Simulation summary

Calculations on the scandium gallium aluminum nitride ScGa3Al2N6 (space group Cm, #8) with r²SCAN yield a hole eff. mass (directional harmonic avg.) of 1.520 m_0.
With r²SCAN, we obtain for LaScTaNbO8 (space group I-4) a hole eff. mass (directional harmonic avg.) of 1.762 m_0.
Calculations on lanthanum orthoantimonate (space group Cmc2_1, #36) with PBEsol (remark: doubtful) yield a hole eff. mass (directional harmonic avg.) of 2.508 m_0.
Calculations on the zinc tin oxide ZnSn3O4 (space group I4mm, #107) with r2SCAN+D3(BJ) yield a hole eff. mass (directional harmonic avg.) of 1.010 m_0.
With r²SCAN, we obtain for Na6ZnSe3S (space group P63mc) a hole eff. mass (directional harmonic avg.) of 0.685 m_0 and a mixing energy relative to Na6ZnSe4 and Na6ZnS4 in the P63mc structure of 2.909 meV/atom.
Calculations on a 2D form of WSSe (space group P3m1, #156) (number of layers: 1) with PBE yield a hole eff. mass (directional harmonic avg.) of 0.443 m_0.
With PBE, we obtain for Mg7ZnS6SeTe (space group Cm, #8) a hole eff. mass (directional harmonic avg.) of 0.571 m_0 and a mixing energy relative to Zn8S6SeTe and Mg8S6SeTe in the Cm structure of 9.496 meV/atom.
With PBE+D3(BJ), we obtain for a 2D form of alpha-zirconium nitride iodide (space group Pmmn, #59) (number of layers: 2) a hole eff. mass (directional harmonic avg.) of 0.294 m_0.
Calculations on a 2D form of boron nitride (space group P-6m2, #187) (number of layers: 3) with non-SCC DFTB+LJ (tight binding) yield a hole eff. mass (directional harmonic avg.) of 0.644 m_0.
Calculations on zirconia (space group P4_2/nmc, #137) with optB88-vdW (remark: doubtful) yield a hole eff. mass (directional harmonic avg.) of 1.470 m_0.
Calculations on Na3Cl2Br (space group P-6m2, #187) with PBE+D3(BJ) yield a hole eff. mass (directional harmonic avg.) of 1.150 m_0.
Calculations on TaVMoWO11 (space group R3m, #160) with PBE+D3(BJ) (remark: doubtful) yield a hole eff. mass (directional harmonic avg.) of 2.624 m_0.
With PBEsol, we obtain for GeSiO4 (space group P21/c) a hole eff. mass (directional harmonic avg.) of 1.262 m_0.
With r²SCAN, we obtain for Sc2AlInSi4O14 (space group C2, #5) a hole eff. mass (directional harmonic avg.) of 2.692 m_0 and a mixing energy relative to ScInSi2O7 and ScAlSi2O7 in the C2 structure of 14.89 meV/atom.
Calculations on the indium aluminum oxide InAlO3 (space group R32, #155) with PBE (remark: doubtful) yield a hole eff. mass (directional harmonic avg.) of 1.867 m_0.
Calculations on the indium gallium aluminum oxide InGaAl2O6 (space group R3, #146) with r²SCAN yield a hole eff. mass (directional harmonic avg.) of 1.830 m_0.
Calculations on TiZrSnSiO8 (space group P-1, #2) with PBEsol yield a hole eff. mass (directional harmonic avg.) of 1.836 m_0.
With PBE+U, we obtain for a sheet of CdMnBr2Cl2 a hole eff. mass (directional harmonic avg.) of 1.593 m_0 and a maximum local spin moment of 4.591 μ_B.
With r2SCAN+D3(BJ), we obtain for BiSbTe3 (space group P2/m, #10) a hole eff. mass (directional harmonic avg.) of 0.130 m_0. Experiment gives BiSbTe3 (R-3m) a hole mass of 0.14 m_e (single crystal, cyclotron mass, field normal to sample surface, p-type metallic sample, Shubnikov-de Haas oscillations).
With LAK, we obtain for PbCdSeTe (space group R3m, #160) a hole eff. mass (directional harmonic avg.) of 0.494 m_0.
Calculations on Ga3AlP3Sb (space group Pmm2, #25) with PW91 yield a hole eff. mass (directional harmonic avg.) of 0.298 m_0.
With r2SCAN+D3(BJ), we obtain for Pb3Sn2GeP6 (space group P31m, #157) (remark: doubtful) a hole eff. mass (directional harmonic avg.) of 0.437 m_0.
Calculations on antimony selenide (space group Pnma, #62) with PBE+D3(BJ) yield a hole eff. mass (directional harmonic avg.) of 0.422 m_0.
Calculations on a sheet of InGaS2 (space group P-3m1) (3 layers) with PBE+D3(BJ) yield a hole eff. mass (directional harmonic avg.) of 4.076 m_0.
Calculations on Si2Sb3AsO14 (space group P3) with r²SCAN (remark: doubtful) yield a hole eff. mass (directional harmonic avg.) of 3.954 m_0.
With MS2, we obtain for the potassium silver niobium sulfide K2AgNbS4 (space group Fddd, #70) a hole eff. mass (directional harmonic avg.) of 1.450 m_0.
Calculations on Sn3Ge6SeS5Te3 (space group P31m, #157) with PBE (remark: doubtful) yield a hole eff. mass (directional harmonic avg.) of 0.342 m_0.
With LDA, we obtain for a 2D form of tungsten molybdenum selenide WMoSe4 (space group Pmma, #51) (number of layers: 2) a hole eff. mass (directional harmonic avg.) of 1.136 m_0.
Calculations on a 2D form of WMoS2Te2 (space group Cm, #8) (number of layers: 3) with rev-vdW-DF2 yield a hole eff. mass (directional harmonic avg.) of 3.607 m_0.
With r²SCAN, we obtain for In2Al8P5SbAs4 (space group Cm) a hole eff. mass (directional harmonic avg.) of 0.366 m_0 and a mixing energy relative to In2Al8P5Sb5 and In2Al8P5As5 in the Cm structure of 6.366 meV/atom.
Calculations on MgSnN2 (space group P3m1) with LAK (remark: doubtful) yield a hole eff. mass (directional harmonic avg.) of 0.426 m_0.
Calculations on the sodium lithium tantalum oxide NaLiTa2O6 (space group R3, #146) with PBE yield a hole eff. mass (directional harmonic avg.) of 2.417 m_0.